DFT results

Task: estimate the DFT (r2SCAN) result for Au2AlBO4 (I-4) (on the lattice of Ag2AlBO4).
Answer: electronic DOS in a window of about ±0.2 eV centered on the Fermi energy 0.413 states/eV per atom

Task: estimate the DFT-PBEsol result for Mg3Ag2P2S (P4/mmm) (at 16 GPa).
Answer: electronic DOS in a window of about ±0.2 eV centered on the Fermi energy 0.410 states/eV per atom

Q: What does rMS-RPBEl give for MoAu8 (I4/mmm)?
A: The electronic DOS in a window of about ±0.2 eV centered on the Fermi energy is 0.661 states/eV per atom.

Task: estimate the DFT (r2SCAN) result for HfNi3 (Pmmn) (on the lattice of NbNi3).
Answer: electronic DOS in a window of about ±0.2 eV centered on the Fermi energy 0.450 states/eV per atom, G_VRH 87.91 GPa, modulus of elasticity (Hill average) 235.5 GPa, Poisson's ratio νH in the Hill approximation 0.339, isotropic aggregate VP 5.438 km s⁻¹ and polycrystalline shear wave velocity 2.681 km s⁻¹